## Mo-Co-Ni compound Mo2CoNi (I4/mmm), (100)-oriented surface, 7.4 Å thick film
DFT (LDA) results
magnetic moment: 0.06 μB per atom

## wurtzite AlN (P63mc)
DFT-PBEsol results
hole effective mass (harmonic mean over directions): 0.679 m_e
median ħω of optical transitions: 8.598 eV

## 1T-titanium disulfide, Ce at the Ti position, 1 out of 9
DFT (LDA) results
remark: doubtful: it includes the strain energy of another functional's geometry
substitutional energy: 0.21 eV

## Ba2SnBi2 (P4/mbm)
PET-OMAD-S (machine-learned potential) results
remark: doubtful: the cell is unstable against strain in DFT
elastic modulus C11: 28.70 GPa
elastic modulus C12: 40.82 GPa
elastic modulus C13: 20.37 GPa
elastic modulus C33: 62.21 GPa
elastic modulus C44: 20.29 GPa

## calcium ruthenium rhodium carbide (CaRuRhC2) (I-4m2), Mn at the Ru position, 1 out of 5
TPSS results
density of electronic states g(E) within roughly 0.4 eV on either side of the Fermi level: 0.376 states/eV per atom

## rubidium manganese arsenide (RbMnAs) (P4/nmm), neutral Rb vacancy, supercell size: 24 atoms, reference: pure elements
optB88-vdW results
remark: doubtful: it includes the strain energy of another functional's geometry
formation enthalpy: 1.22 eV

## Ba-Sr-Pd compound BaSr3Pd (Pm-3m), K at the Ba position, 1 out of 8
DFT-HSE06 results
density of electronic states g(E) within roughly 0.4 eV on either side of the Fermi level: 0.723 states/eV per atom

## Ba-In-Al compound BaIn6Al2 (P4/mmm)
DFT-HSE06 results
B0: 39 GPa

## B1 magnesium oxide, Pd at the Mg position, 1 out of 27
PBEsol+SOC results
total spin moment per cell: 1.993 μB
largest atomic spin magnetic moment: 1.210 μB
maximum absolute site-resolved orbital moment m_orb: 0.164 μB

## Sr3CaRh8 (Cm), neutral Sr vacancy (next to 12 Rh and 4 Sr), 36-atom cell
DFT-r2SCAN results
remark: doubtful: the average over energy may be far from the value at the Fermi level itself, and can even change the other way
density of electronic states g(E) within roughly 0.4 eV on either side of the Fermi level: 1.078 states/eV per atom

## Rb2NaRuF6 (Fm-3m), (110) surface, 6.0 Å film
DFT-r2SCAN results
electron affinity χ: 3.25 eV

## Ti-Mo-Pt compound Ti3Mo2Pt (P4/mmm)
DFT-HSE06 results
density of electronic states g(E) within roughly 0.2 eV on either side of the Fermi level: 0.795 states/eV per atom

## SrAgO2 (C2/m), (110) surface, 8.6 Å film
DFT-PBEsol results
E_vac − EF: 5.71 eV

## TiNb3C2N2 (I4/mmm), neutral Nb vacancy (next to 4 C and 2 N), 32-atom cell
rev-vdW-DF2 results
density of electronic states g(E) within roughly 0.4 eV on either side of the Fermi level: 0.343 states/eV per atom

## Ba-Sr-Mg compound Ba5Sr4Mg (P4/mmm), (101)-oriented surface, 17.2 Å thick film
r²SCAN+SOC results
density of electronic states g(E) within roughly 0.2 eV on either side of the Fermi level: 1.498 states/eV per atom

## HfRhNiSn (F-43m), (110) surface, 4.5 Å film
r²SCAN+rVV10 results
E_vac − EF: 4.19 eV